When a Cl atom (in CH3ClSi; bonded to Si, and to Ru of the surface) of reacted SiMeCl3 (split into CH3ClSi (on O and Ru) and 2 × Cl (on Ru)) on 0.25 ML O(hcp)/Ru(0001)-(2×2) (at a coverage of 0.99/nm²) is calculated with RPBE ΔSCF on r2SCAN+rVV10 geometries (remark: its lab check passed, but had no case like this; other products may be lower), the Cl 2p3/2 binding energy (referenced to the Fermi level, calibrated to one measured line) is 198.79 eV.
We ran HSE06 ΔSCF on r2SCAN+rVV10 geometries on a Cl atom (bonded to Si; one of 4 alike) of intact adsorbed SiCl4 on β-Si3N4(10-10) surface with 4.5 NH2 and 4.5 NH groups per nm² (at a coverage of 0.76/nm²) (remark: its lab check passed, but had no case like this) and found that its Cl 2p3/2 BE (vs. E_vac of the adsorbate-free surface, one-point calibration to experiment) is 202.42 eV.
When a Cl atom (bonded to 2 Zn of the surface) of reacted HCl (split into Cl (on Zn) and H (on O)) on clean wz-ZnO(10-10) surface (at a coverage of 0.75/nm²) is calculated with r2SCAN ΔSCF on r2SCAN+rVV10 geometries (remark: its lab check passed, but had no case like this; other products may be lower), the Cl 2p3/2 BE (vs. E_vac of the adsorbate-free surface, one-point calibration to experiment) is 203.76 eV.
We ran r2SCAN ΔSCF on r2SCAN+rVV10 geometries on a Cl atom (bonded to O of the surface) of reacted Cl2 (split into Cl (on O) and Cl (on Ga)) on bare β-Ga2O3(010) (coverage 0.73 per nm²) (remark: its lab check passed, but had no case like this; the surface is metastable, as it has a lower form; other products may be lower; less sure, as electrons probably drifted into a level that the hole pulls down) and found that its Cl 2p3/2 BE (vs. E_vac of the adsorbate-free surface, one-point calibration to experiment) is 207.28 eV.
When a Cl atom (bonded to Ta; Cl-Ta 2.34 Å; one of 4 alike) of intact adsorbed TaCl5 on dimerized (100) surface of Si0.5Ge0.5 with (2×1) periodicity and one hydrogen atom adsorbed on each dimer atom (at a coverage of 0.82/nm²) is calculated with r2SCAN ΔSCF on r2SCAN+rVV10 geometries (remark: its lab check passed, but had no case like this; one random arrangement of the alloy), the Cl 2p3/2 BE (vs. E_vac of the adsorbate-free surface, one-point calibration to experiment) is 203.64 eV.
We ran PBEsol ΔSCF on r2SCAN+rVV10 geometries on a Cl atom (bonded to Sn, and to Hf of the surface) of intact adsorbed SnCl4 on amorphous HfO2 surface at a coverage of 6.7 OH per nm² (at a coverage of 0.84/nm²) (remark: its lab check passed, but had no case like this; one small patch, and a learned potential made the glass) and found that its Cl 2p3/2 BE (vs. E_vac of the adsorbate-free surface, one-point calibration to experiment) is 203.19 eV.
We ran PBEsol ΔSCF on r2SCAN+rVV10 geometries on a Cl atom (bonded to Si of the surface; one of 2 alike) of reacted MoCl5 (split into Cl3Mo (on Si) and 2 × Cl (on Si)) on clean Si(100)-p(2×2) surface with asymmetric dimers (at a coverage of 0.85/nm²) (remark: its lab check passed, but had no case like this; other products may be lower) and found that its Cl 2p3/2 BE (vs. E_vac of the adsorbate-free surface, one-point calibration to experiment) is 203.96 eV.